Simulation summary

Crystal & Space group & Method & Remark & θD from elastic constants [K] & observed \\
\hline
Ti₂TaAl₃ & Pmmm, orthorhombic & DFT-HSE06 & - & 491.2 & - \\
Cs₄I₃F & Pm3̄m, cubic & DFT-PBEsol & - & 103.2 & - \\
V₅Al & Cmmm, orthorhombic & DFT-HSE06 & - & 504.6 & - \\
CsNaZnS₂ & I4̄m2, tetragonal & DFT-PBEsol & - & 227.4 & - \\
Ga₂Te₃ & Imm2, orthorhombic & DFT-r2SCAN & - & 184.4 & Ga2Te3 (zinc-blende, F-43m): Debye temperature 245 K (polycrystal, from elastic constants, sound velocities) \\
CuAl & Pmma, orthorhombic & PET-OMAD-S (machine-learned potential) & - & 371.1 & - \\
ScCoZn & Imma & DFT-PBEsol & - & 422.2 & - \\
BaSb2B2O7 & R32 & DFT-PBEsol & - & 309.0 & - \\
Sc4As3Te & Cmmm & PET-MAD-S 1.6 (machine-learned potential) & - & 388.8 & - \\
LaInS₃ & Pnma, orthorhombic & PET-OMat-S (machine-learned potential) & - & 251.7 & - \\
Ti₂MoAu & P4/mmm, tetragonal & DFT-PBEsol & - & 289.5 & - \\
Zr₄PdAu & Cmmm, orthorhombic & DFT-HSE06 & - & 298.1 & - \\
MgScTiCSn & Pmmm, orthorhombic & HSE03 & - & 538.7 & - \\
SrAuF₅ & P1̄, triclinic & DFT-PBEsol & - & 195.4 & - \\
In₃AlP₂Sb₂ & Pmm2, orthorhombic & PET-OMat-S+D3(BJ) (machine-learned potential) & - & 243.5 & - \\
TiMo₂CN₂ & P3m1, trigonal & DFT-HSE06 & - & 842.9 & - \\
GaAsO₄ & C222₁, orthorhombic & DFT-PBEsol & - & 292.9 & - \\
SrCaMg₄Al₂Sn₂ & Amm2, orthorhombic & DFT-PBEsol & - & 338.2 & - \\
Zr5GeTa2C2 & I4/mmm & PET-MAD-S 1.6 (machine-learned potential) & - & 351.1 & - \\
thortveitite-type Cd₂V₂O₇ & - & DFT-PBEsol & - & 338.6 & - \\
Lu₂Ga₂SiGe₃O₁₄ & C2/m, monoclinic & SevenNet-0 (machine-learned potential) & - & 493.6 & - \\
K₂GaInO₄ & P2/m, monoclinic & DFT-PBEsol & - & 457.8 & - \\
ZrZnGa2 & P4/mmm & DFT-HSE06 & - & 406.9 & - \\
Cs2Li4AsSb & Pmm2 & PBEsol+D3(BJ)+SOC & - & 200.3 & - \\
Ga3Al3P4Sb2 & Pmm2 & PET-MAD-S 1.6 (machine-learned potential) & - & 369.4 & - \\
Hf₂RuSi₂ & Immm, orthorhombic & DFT-HSE06 & - & 427.2 & - \\
MgV₂S₄O₂ & Cm, monoclinic & PET-OMAD-S (machine-learned potential) & - & 266.8 & - \\
Ca₂FeO₃ & Immm, orthorhombic & DFT-HSE06 & doubtful & 559.5 & - \\
ordered YP₀.₇₅Sb₀.₂₅ & Cmmm, orthorhombic & DFT-HSE06 & - & 387.8 & - \\
Ag₂FeInO₄ & C2/m, monoclinic & MACE-MPA-0 (machine-learned potential) & - & 327.1 & - \\
VPd₂Ag & P4/mmm, tetragonal & DFT-PBEsol & - & 345.5 & - \\
YCd & R3̄m, rhombohedral & DFT-PBEsol & - & 241.7 & - \\